Computed values

CrMgO8P2Sr (P-1, no. 2); r2SCAN+U; root-mean-square displacement of chromium atoms along a at 298 K: 0.078 angstrom; √⟨u_b²⟩ of Cr at 298 K: 0.078 angstrom; root mean square atomic displacement (Cr, ∥ c, 298 K): 0.074 angstrom; root-mean-square displacement of phosphorus atoms along a at 298 K: 0.069 angstrom; √⟨u_b²⟩ of P at 298 K: 0.066 angstrom; root mean square atomic displacement (P, ∥ c, 298 K): 0.073 angstrom